## SnSi9 [I-4]
DFT (PBEsol) results
formation energy from the elements: 0.04 eV/atom